First-principles data

PX-phase lead titanate (-1.5% (110) biaxial strain) was studied in PBE0, where its calculated lowest direct bandgap equals 4.468 eV.

SnSi₆Ge₇ (No. 5) was studied in DFT (r2SCAN), where its calculated lowest direct bandgap equals 1.179 eV.